DFT results

1. Pd5Ni [P-3m1, #164], (10-10)-oriented surface, 7.2 Å film: PET-OMat-S (machine-learned potential) surface energy σ 1.50 J m⁻²
2. SrLuCuS3 [Cmcm, #63], point defect V_Cu (q = 0), 36-atom cell, from the pure elements: GGA-PBEsol E_form 1.21 eV
3. MoNi [P4/nmm, #129]: PET-OMat-S (machine-learned potential) heat of formation 0.07 eV atom⁻¹
4. ordered Ge0.5Sn0.25Si0.25O2 [Immm, #71]: rev-vdW-DF2 theoretical band gap E_g 1.96 eV
5. CsAgO [I4/mmm, #139], point defect Cl_O, 1 in 12: PBE+D3(BJ) (remark: doubtful: it includes the strain energy of another functional's geometry) ΔE_sub 1.22 eV
6. cubic spinel ZnIn2O4: LDA (remark: doubtful) m_h* (harmonic average over directions) 1.592 m_e
7. 4H-Ge, point defect Al_Ge (site 1 of 2), 1 in 32: GGA-PBEsol a 4.010 Å, cell length c 13.19 Å, ⟨d⟩ from the doped site to its 4 NNs 2.449 Å, change in average atomic volume -0.167 %
8. IrCS4 [P21/c, #14], (010)-oriented surface, 5.7 Å film: SevenNet-l3i5 (machine-learned potential) surface energy σ 0.35 J m⁻²
9. ordered NaCl0.8Br0.2 [R-3m, #166], point defect V_Cl (q = 0) (site 1 of 2), 30-atom cell: GGA-PBEsol M_tot per cell 1 μ_B, largest on-site spin moment 0.015 μ_B
10. alpha-NaS, (10-10)-oriented surface, 11.0 Å film: PET-OMAD-S (machine-learned potential) surface energy σ 0.47 J m⁻²
11. tetragonal HfO2, (100)-oriented surface, 5.4 Å film: PBE0@PBE theoretical band gap E_g 5.02 eV; vs experimental value: bulk HfO2 (phase not stated): band gap 5.8 eV (approximate value)
12. LiCoSc2 [Fm-3m], neutral Sc-on-Li antisite, 32-atom cell, from the pure elements: GGA-PBEsol E_form 0.83 eV
13. GeSi8C3 [P3m1], B substituting for C (site 3 of 3), 1 in 9: GGA-PBEsol density of states within about 0.4 eV of the Fermi energy 0.178 states/eV per atom
14. beta-NiS, (11-20)-oriented surface, 9.4 Å film: GGA-PBE (remark: doubtful) density of states within about 0.2 eV of the Fermi energy 0.539 states/eV per atom
15. Y2O3, (0001)-oriented film, about 10 Å thick: RPBE ionization potential 3.40 eV
16. cubic CdSe [F-43m, #216]: PBE+D3 VRH shear modulus G 13.90 GPa, Hill Young's modulus E_H 38.18 GPa, second-order elastic constant C11 60.47 GPa, second-order elastic constant C12 45.27 GPa, second-order elastic constant C44 20.81 GPa, Hill-averaged Poisson ratio 0.374; vs experimental value: CdSe (F-43m): Young's modulus 53 GPa (film, on GaSb (211)B substrate, nanoindentation); CdSe (P63mc): shear modulus 15.3 GPa, Poisson's ratio 0.37